{"formula": "amorphous mixed oxide of indium, gallium and zinc in the atomic proportions 1:2:1", "case": "Zn atom (bonded to 4 O at 1.90 to 2.02 Å), no defects, quench #5", "xc": "r2SCAN", "remark": "such values missed their lab check; a learned potential made the glass", "⁶⁷Zn NQCC (C_Q) [MHz]": 17.0, "electric-field-gradient (EFG) asymmetry η": 0.31}
{"formula": "amorphous indium-zinc oxide (1:5 In:Zn)", "case": "Zn atom (bonded to 4 O; 3.76 Å from the defect) at an O vacancy (charge 0; the missing O was bonded to 1 In and 3 Zn; nearest metals In at 2.1 Å, Zn at 2.2 Å, Zn at 2.5 Å, Zn at 2.7 Å and Zn at 3.1 Å)", "xc": "HSE06 on r²SCAN geometries", "remark": "such values missed their lab check; a learned potential made the glass; it may ionize in a larger cell", "⁶⁷Zn NQCC (C_Q) [MHz]": -18.9}
{"formula": "amorphous indium-zinc oxide (1:3 In:Zn)", "case": "Zn atom (bonded to 4 O; 3.88 Å from the defect) at an O vacancy with one H 3.7 Å away (charge -1; as H on metal; the missing O was bonded to 4 Zn; the metals nearest to the vacant site are Zn at 1.3 Å, Zn at 1.7 Å, Zn at 1.7 Å, Zn at 2.8 Å and In at 3.3 Å)", "xc": "HSE06 on r²SCAN geometries", "remark": "such values missed their lab check; a learned potential made the glass; it may ionize in a larger cell; metals trap two of the electrons, and in HSE06 such forms are almost never as stable as charge +1; includes a lasting rearrangement of the glass", "⁶⁷Zn NQCC (C_Q) [MHz]": 19.4}
{"formula": "amorphous mixed oxide of indium, gallium and zinc in the atomic proportions 2:3:1", "case": "Zn atom (bonded to 4 O at 1.91 to 2.04 Å), no defects, quench #4", "xc": "r2SCAN", "remark": "such values missed their lab check; a learned potential made the glass", "⁶⁷Zn NQCC (C_Q) [MHz]": 20.2, "electric-field-gradient (EFG) asymmetry η": 0.44}
{"formula": "amorphous mixed oxide of indium, gallium and zinc in the atomic proportions 1:1:4", "case": "Zn atom (bonded to 4 O; to 5 O without the defect; 2.37 Å from the defect) at an O vacancy with one H 3.8 Å away (charge -1; as H on metal; the missing O was bonded to 1 In, 1 Ga and 2 Zn; the metals nearest to the vacant site are Zn at 1.6 Å, In at 1.6 Å, Zn at 2.1 Å, Zn at 2.4 Å and Ga at 2.9 Å)", "xc": "LAK on r²SCAN geometries", "remark": "such values missed their lab check; a learned potential made the glass; it may ionize in a larger cell; metals trap two of the electrons, and in HSE06 such forms are almost never as stable as charge +1", "⁶⁷Zn NQCC (C_Q) [MHz]": 20.7}
{"formula": "amorphous mixed oxide of indium, gallium and zinc in the atomic proportions 1:4:1", "case": "Zn atom (bonded to 4 O; 2.77 Å from the defect) at an O vacancy with one H 2.5 Å away (charge +1; as H on metal; the missing O was bonded to 3 Ga; the metals nearest to the vacant site are Ga at 1.8 Å, Ga at 2.2 Å, Ga at 2.3 Å, Zn at 2.8 Å and Ga at 3.1 Å)", "xc": "LAK on r²SCAN geometries", "remark": "such values missed their lab check; a learned potential made the glass", "⁶⁷Zn NQCC (C_Q) [MHz]": 27.0}
{"formula": "amorphous In-Ga-Zn oxide (In:Ga:Zn = 4:1:1)", "case": "Zn atom (bonded to 3 O; to 4 O without the defect; 2.50 Å from the defect) at an O vacancy holding one H (charge +1; as H on metal; the missing O was bonded to 2 In, 1 Ga and 1 Zn; nearest metals Ga at 1.9 Å, In at 2.3 Å, Zn at 2.5 Å, In at 2.7 Å and In at 3.9 Å)", "xc": "r2SCAN", "remark": "such values missed their lab check; a learned potential made the glass; the sign means little, as η is near 1", "⁶⁷Zn NQCC (C_Q) [MHz]": -46.0, "electric-field-gradient (EFG) asymmetry η": 0.98}
{"formula": "amorphous gallium-zinc oxide (2:1 Ga:Zn)", "case": "Zn atom (bonded to 4 O at 1.93 to 2.03 Å), no defects, quench #8", "xc": "r2SCAN", "remark": "such values missed their lab check; a learned potential made the glass", "⁶⁷Zn NQCC (C_Q) [MHz]": 10.9, "electric-field-gradient (EFG) asymmetry η": 0.04}
{"formula": "amorphous gallium-zinc oxide (1:5 Ga:Zn)", "case": "Zn atom (bonded to 4 O; 3.64 Å from the defect) at an O vacancy holding two H (charge 0; as two H on metals; the missing O was bonded to 1 Ga and 3 Zn; nearest metals Ga at 1.8 Å, Zn at 2.0 Å, Zn at 2.7 Å, Zn at 2.8 Å and Zn at 3.1 Å)", "xc": "LAK on r²SCAN geometries", "remark": "such values missed their lab check; a learned potential made the glass", "⁶⁷Zn NQCC (C_Q) [MHz]": 33.9}
{"formula": "amorphous gallium-zinc oxide (1:2 Ga:Zn)", "case": "Zn atom (bonded to 4 O; 3.27 Å from the defect) at an O vacancy holding two H (charge 0; as two H on metals; the missing O was bonded to 1 Ga and 3 Zn; nearest metals Ga at 1.8 Å, Zn at 2.1 Å, Zn at 2.2 Å, Zn at 3.1 Å and Zn at 3.2 Å)", "xc": "LAK on r²SCAN geometries", "remark": "such values missed their lab check; a learned potential made the glass; includes a lasting rearrangement of the glass", "⁶⁷Zn NQCC (C_Q) [MHz]": -19.1}
{"formula": "amorphous In-Zn oxide (In:Zn = 1:2)", "case": "Zn atom (bonded to 5 O; 3.20 Å from the defect) at interstitial H (charge -1; as H on metal; nearest metals Zn at 1.7 Å, Zn at 1.8 Å, In at 2.9 Å, Zn at 3.0 Å and Zn at 3.2 Å)", "xc": "r2SCAN", "remark": "such values missed their lab check; a learned potential made the glass; usually not the lowest form at this charge", "⁶⁷Zn NQCC (C_Q) [MHz]": 19.3, "electric-field-gradient (EFG) asymmetry η": 0.22}
{"formula": "amorphous In-Ga-Zn oxide (In:Ga:Zn = 2:1:3)", "case": "Zn atom (bonded to 4 O; 3.28 Å from the defect) at interstitial H (charge -1; as H on metal; nearest metals Zn at 1.6 Å, Zn at 1.7 Å, Ga at 2.5 Å, Zn at 2.5 Å and Ga at 3.0 Å)", "xc": "LAK on r²SCAN geometries", "remark": "such values missed their lab check; a learned potential made the glass; usually not the lowest form at this charge", "⁶⁷Zn NQCC (C_Q) [MHz]": 22.8}
{"formula": "amorphous phase of InGaZnO4 (270 K/ps quench)", "case": "Zn atom (bonded to 3 O and 1 H; to 4 O without the defect; 1.66 Å from the defect) at an O vacancy with one H 3.5 Å away (charge -1; as H on metal; the missing O was bonded to 1 In and 3 Zn; the metals nearest to the vacant site are In at 1.6 Å, In at 1.8 Å, Zn at 2.0 Å, Zn at 3.6 Å and In at 3.9 Å)", "xc": "HSE06 on r²SCAN geometries", "remark": "such values missed their lab check; a learned potential made the glass; metals trap two of the electrons, and in HSE06 such forms are almost never as stable as charge +1; includes a lasting rearrangement of the glass", "⁶⁷Zn NQCC (C_Q) [MHz]": 21.4}
{"formula": "amorphous gallium-zinc oxide (5:1 Ga:Zn)", "case": "Zn atom (bonded to 4 O at 1.97 to 2.07 Å), no defects, quench #4", "xc": "HSE06 on r²SCAN geometries", "remark": "such values missed their lab check; a learned potential made the glass", "⁶⁷Zn NQCC (C_Q) [MHz]": -11.7}
{"formula": "amorphous mixed oxide of indium, gallium and zinc in the atomic proportions 1:3:6", "case": "Zn atom (bonded to 4 O and 1 H; to 4 O without the defect; 1.88 Å from the defect) at interstitial H (charge -1; as H on metal; nearest metals Zn at 1.6 Å, Zn at 1.9 Å, Zn at 2.7 Å, Ga at 2.9 Å and Zn at 3.3 Å)", "xc": "LAK on r²SCAN geometries", "remark": "such values missed their lab check; a learned potential made the glass; usually not the lowest form at this charge; includes a lasting rearrangement of the glass", "⁶⁷Zn NQCC (C_Q) [MHz]": -19.0}
{"formula": "amorphous Ga-Zn oxide (Ga:Zn = 1:1)", "case": "Zn atom (bonded to 4 O; 3.71 Å from the defect) at an O vacancy (charge 0; the missing O was bonded to 2 Ga and 1 Zn; nearest metals Ga at 1.7 Å, Zn at 1.9 Å, Ga at 2.9 Å, Ga at 3.0 Å and Ga at 3.6 Å)", "xc": "r2SCAN", "remark": "such values missed their lab check; a learned potential made the glass; includes a lasting rearrangement of the glass", "⁶⁷Zn NQCC (C_Q) [MHz]": 20.8, "electric-field-gradient (EFG) asymmetry η": 0.65}
{"formula": "amorphous mixed oxide of indium, gallium and zinc in the atomic proportions 1:1:2", "case": "Zn atom (bonded to 4 O; 2.78 Å from the defect) at interstitial H (charge -1; as H on metal; nearest metals Zn at 1.7 Å, Zn at 1.8 Å, Zn at 2.8 Å, Zn at 3.0 Å and In at 3.0 Å)", "xc": "HSE06 on r²SCAN geometries", "remark": "such values missed their lab check; a learned potential made the glass; usually not the lowest form at this charge; the sign means little, as η is near 1", "⁶⁷Zn NQCC (C_Q) [MHz]": -17.5}
{"formula": "amorphous indium-zinc oxide (5:1 In:Zn)", "case": "Zn atom (bonded to 5 O; 2.13 Å from the defect) at an O vacancy (charge +2; the missing O was bonded to 3 In and 1 Zn; nearest metals Zn at 2.1 Å, In at 2.4 Å, In at 2.5 Å, In at 2.6 Å and In at 3.1 Å)", "xc": "LAK on r²SCAN geometries", "remark": "such values missed their lab check; a learned potential made the glass", "⁶⁷Zn NQCC (C_Q) [MHz]": -37.7}
{"formula": "amorphous In-Zn oxide (In:Zn = 2:1)", "case": "Zn atom (bonded to 5 O at 2.02 to 2.24 Å), defect-free, quenched sample 8", "xc": "HSE06 on r²SCAN geometries", "remark": "such values missed their lab check; a learned potential made the glass", "⁶⁷Zn NQCC (C_Q) [MHz]": -14.9}
{"formula": "amorphous mixed oxide of indium, gallium and zinc in the atomic proportions 5:1:6", "case": "Zn atom (bonded to 5 O; 2.80 Å from the defect) at an O vacancy holding one H (charge +1; as H on metal; the missing O was bonded to 1 In and 2 Zn; nearest metals Zn at 1.9 Å, Zn at 2.0 Å, In at 2.3 Å, Zn at 2.8 Å and Zn at 3.1 Å)", "xc": "r2SCAN", "remark": "such values missed their lab check; a learned potential made the glass; includes a lasting rearrangement of the glass; the sign means little, as η is near 1", "⁶⁷Zn NQCC (C_Q) [MHz]": 22.9, "electric-field-gradient (EFG) asymmetry η": 0.94}
{"formula": "amorphous mixed oxide of indium, gallium and zinc in the atomic proportions 2:1:2", "case": "Zn atom (neighbours O at 1.94, 1.97, 1.98 and 2.00 Å; nearest metal Ga at 3.00 Å; 2.6 Å from the defect) at interstitial H (charge +1; as a hydroxyl; nearest metals Ga at 2.5 Å, Ga at 2.5 Å, Zn at 2.6 Å, In at 2.7 Å and In at 2.7 Å)", "xc": "r2SCAN", "remark": "such values missed their lab check; a learned potential made the glass; includes a lasting rearrangement of the glass", "⁶⁷Zn NQCC (C_Q) [MHz]": 23.9, "electric-field-gradient (EFG) asymmetry η": 0.21}
{"formula": "amorphous mixed oxide of indium, gallium and zinc in the atomic proportions 5:1:3", "case": "Zn atom (bonded to 4 O at 1.91 to 1.98 Å), no defects, quench #5", "xc": "HSE06 on r²SCAN geometries", "remark": "such values missed their lab check; a learned potential made the glass", "⁶⁷Zn NQCC (C_Q) [MHz]": 13.4}
{"formula": "amorphous indium-zinc oxide (1:1 In:Zn)", "case": "Zn atom (neighbours O at 2.01, 2.01 and 2.04 Å; H at 1.68 Å; nearest metal Zn at 2.79 Å; 1.68 Å from the defect) at an O vacancy holding one H (charge +1; as H on metal; the missing O was bonded to 2 In and 2 Zn; nearest metals Zn at 1.9 Å, In at 2.1 Å, Zn at 2.6 Å, In at 3.0 Å and In at 3.6 Å)", "xc": "HSE06 on r²SCAN geometries", "remark": "such values missed their lab check; a learned potential made the glass", "⁶⁷Zn NQCC (C_Q) [MHz]": -12.1, "electric-field-gradient (EFG) asymmetry η": 0.59}
{"formula": "amorphous In-Ga-Zn oxide (In:Ga:Zn = 2:1:1)", "case": "Zn atom (bonded to 4 O; 2.53 Å from the defect) at interstitial H (charge +1; as a hydroxyl; nearest metals Zn at 2.5 Å, In at 2.6 Å, Zn at 2.7 Å, Ga at 2.9 Å and Zn at 2.9 Å)", "xc": "LAK on r²SCAN geometries", "remark": "such values missed their lab check; a learned potential made the glass; includes a lasting rearrangement of the glass", "⁶⁷Zn NQCC (C_Q) [MHz]": 22.6}
{"formula": "amorphous mixed oxide of indium, gallium and zinc in the atomic proportions 3:1:2", "case": "Zn atom (bonded to 5 O; 3.76 Å from the defect) at an O vacancy with one H 4.0 Å away (charge -1; as H on metal; the missing O was bonded to 2 In and 2 Zn; the metals nearest to the vacant site are In at 1.3 Å, In at 1.7 Å, In at 2.8 Å, Zn at 3.8 Å and Ga at 3.8 Å)", "xc": "r2SCAN", "remark": "such values missed their lab check; a learned potential made the glass; metals trap two of the electrons, and in HSE06 such forms are almost never as stable as charge +1", "⁶⁷Zn NQCC (C_Q) [MHz]": 9.2, "electric-field-gradient (EFG) asymmetry η": 0.67}
{"formula": "amorphous mixed oxide of indium, gallium and zinc in the atomic proportions 3:2:1", "case": "Zn atom (bonded to 4 O; 3.90 Å from the defect) at interstitial H (charge -1; as a hydroxyl; nearest metals Ga at 2.4 Å, In at 2.7 Å, Ga at 2.8 Å, Ga at 3.0 Å and Ga at 3.0 Å)", "xc": "LAK on r²SCAN geometries", "remark": "such values missed their lab check; a learned potential made the glass; metals trap two of the electrons, and in HSE06 such forms are almost never as stable as charge +1", "⁶⁷Zn NQCC (C_Q) [MHz]": -23.4}